{"compound": "VNbAs2Cl2", "space_group": "P2/m", "system": "+3% biaxial strain in the (010) plane", "method": "HSEsol", "net spin moment [μ_B/atom]": 0.0}
{"compound": "Ca2Mn2N", "space_group": "P4/mmm", "method": "r2SCAN+rVV10", "net spin moment [μ_B/atom]": 0.0}
{"compound": "SrMnSi2", "space_group": "I4/mmm", "method": "DFT-PBE", "net spin moment [μ_B/atom]": 0.5}
{"compound": "VHfZrNbO8", "space_group": "I-4", "system": "at 1.5 GPa", "method": "AM05", "net spin moment [μ_B/atom]": 0.2}